bare Ta(110), surface Ta atom (bonded to H and 10 Ta, and to C and Al of the adsorbate; 0.1 Å above the adsorbate-free surface's top heavy atom) beside reacted AlMe2Cl (split into C2H5Al (on Ta), H (on Ta) and Cl (on Ta)), coverage 0.81 per nm²; PBEsol ΔSCF on r²SCAN+rVV10 geometries (remark: its lab check passed, but had no case like this; other products may be lower); Ta 4f7/2 core-level binding energy (CLBE, Fermi-level reference, aligned to one measured peak): 22.12 eV; Ta 4f7/2 core-level shift with respect to the substrate line: 0.55 eV